First-principles data

ωB97M-V//r2SCAN+rVV10 with a CCSD(T) cluster correction run on Si(111), with one H on each top Si atom, etch step (*Si)SiH3 + H2O(g) → *SiH + SiH3(OH)(g) (H2O breaking the last Si-Si back bond), 1.15 nm² cell (remark: not checked against measurements) finished: E_ads before reaction (negative = bound) = -0.13 eV, ΔE_rxn (separated reactants → separated products) = -0.48 eV, energy of reaction from the isolated reactants to the adsorbed products, without desorption = -0.70 eV, energy of the desorbed gaseous product relative to its adsorbed state = 0.22 eV
RPBE//r2SCAN+rVV10 run on (101)-oriented alpha-cristobalite SiO₂ with a silanol number of 4.9 OH/nm2 (all single silanols), reaction O-H* + BMe3 → O-BMe2* + CH4 (first ligand exchange), lateral cell size 1.63 nm² (remark: not checked against measurements) finished: adsorption energy E_ads of the reactant (negative = exothermic) = 0.24 eV, ΔE_rxn (separated reactants → separated products) = -1.17 eV, E(adsorbed products before desorption) − E(separated reactants) = -1.03 eV, energy change on desorption of the product molecule (adsorbed → gas) = -0.15 eV